formula  symmetry  system  functional  remark  result
hexagonal Co  P63/mmc  (01-12) cleavage, cleaved between atomic layers spaced 0.97 Å apart  DFT-PBEsol  -  rigid separation energy (at a rigid opening of 1.4 Å) 4.183 J/m²; rigid separation energy (at a rigid opening of 1.9 Å) 5.100 J/m²; rigid separation energy (at a rigid opening of 2.6 Å) 5.763 J/m²; rigid separation energy (at a rigid opening of 3.6 Å) 6.082 J/m²; rigid separation energy (rigidly separated, far apart) 6.156 J/m²
Ge  Fd-3m  cleavage through a sheet of Sn on Ge sites in the (111) plane, 1.79 Sn per nm² or 1 per 4 primitive cells of the plane, neutral cell, cut between atomic planes 2.46 Å apart  DFT (r2SCAN)  -  rigid separation energy (at a rigid opening of 0.25 Å) 0.184 J/m²; rigid separation energy (at a rigid opening of 0.45 Å) 0.478 J/m²; rigid separation energy (at a rigid opening of 0.6 Å) 0.723 J/m²; rigid separation energy (at a rigid opening of 0.65 Å) 0.805 J/m²; rigid separation energy (at a rigid opening of 0.9 Å) 1.200 J/m²; rigid separation energy (at a rigid opening of 1.4 Å) 1.837 J/m²
hexagonal gallium nitride (GaN)  P63mc  (10-10) cleavage with Y replacing Ga atoms at the fracture plane, wurtzite, 1.51 Y atoms/nm² (1 per 4 primitive surface cells), charge-neutral supercell, cleaved across an interlayer spacing of 1.84 Å, both faces terminated by Ga and N  DFT (r2SCAN)  -  rigid separation energy (at a rigid opening of 0.25 Å) 0.467 J/m²; rigid separation energy (at a rigid opening of 0.45 Å) 1.132 J/m²; rigid separation energy (at a rigid opening of 0.65 Å) 1.816 J/m²; rigid separation energy (at a rigid opening of 0.9 Å) 2.564 J/m²; rigid separation energy (at a rigid opening of 1.4 Å) 3.567 J/m²; rigid separation energy (at a rigid opening of 2.2 Å) 4.237 J/m²
cubic beryllium telluride (BeTe)  F-43m  (111) cleavage, complementary Be- and Te-terminated surfaces, initial interplanar distance 2.45 Å at the cleavage plane  DFT (r2SCAN)  -  rigid separation energy (at a rigid opening of 0.15 Å) 0.057 J/m²; rigid separation energy (at a rigid opening of 0.3 Å) 0.193 J/m²; rigid separation energy (at a rigid opening of 0.45 Å) 0.368 J/m²; rigid separation energy (at a rigid opening of 0.6 Å) 0.562 J/m²; rigid separation energy (at a rigid opening of 0.66 Å) 0.641 J/m²; rigid separation energy (at a rigid opening of 0.8 Å) 0.824 J/m²
cubic Mo  Im-3m  (100) cleavage with Ru replacing Mo atoms at the fracture plane, 1 Ru per 4 primitive in-plane unit cells (planar density 2.52 × 10¹⁴ cm⁻²), electrically neutral cell, fracture plane between layers initially 1.58 Å apart  DFT (r2SCAN)  r2SCAN probably overstates the clean faces' magnetism  rigid separation energy (at a rigid opening of 0.25 Å) 0.376 J/m²; rigid separation energy (at a rigid opening of 0.45 Å) 1.044 J/m²; rigid separation energy (at a rigid opening of 0.65 Å) 1.829 J/m²; rigid separation energy (at a rigid opening of 0.9 Å) 2.822 J/m²; rigid separation energy (at a rigid opening of 1.4 Å) 4.478 J/m²; rigid separation energy (at a rigid opening of 2.2 Å) 5.995 J/m²
hexagonal BN  P63mc  (10-10) cleavage, wurtzite-type, cleavage plane between layers spaced 1.47 Å apart, exposing boron and nitrogen on each face  DFT (r2SCAN)  -  rigid separation energy (at a rigid opening of 1.05 Å) 6.529 J/m²; rigid separation energy (at a rigid opening of 1.4 Å) 7.475 J/m²; rigid separation energy (at a rigid opening of 1.9 Å) 8.021 J/m²; rigid separation energy (at a rigid opening of 2.6 Å) 8.282 J/m²; rigid separation energy (at a rigid opening of 3.6 Å) 8.384 J/m²; rigid separation energy (rigidly separated, far apart) 8.400 J/m²
hexagonal gallium selenide (GaSe)  P63/mmc  (0001) cleavage, β-GaS prototype, separated between planes 3.31 Å apart, Se outermost on each cleaved face  r²SCAN+rVV10  -  rigid separation energy (at a rigid opening of 0.15 Å) 0.003 J/m²; rigid separation energy (at a rigid opening of 0.3 Å) 0.013 J/m²; rigid separation energy (at a rigid opening of 0.45 Å) 0.028 J/m²; rigid separation energy (at a rigid opening of 0.6 Å) 0.044 J/m²; rigid separation energy (at a rigid opening of 0.8 Å) 0.066 J/m²; rigid separation energy (at a rigid opening of 1.05 Å) 0.093 J/m²
cubic Al  Fm-3m  (111) cleavage through a layer of interstitial B, 1 B per 4 primitive in-plane unit cells (planar density 3.63 × 10¹⁴ cm⁻²), electrically neutral cell, fracture plane between layers initially 2.30 Å apart  DFT (r2SCAN)  -  rigid separation energy (at a rigid opening of 2.2 Å) 2.102 J/m²; rigid separation energy (rigidly separated, far apart) 2.400 J/m²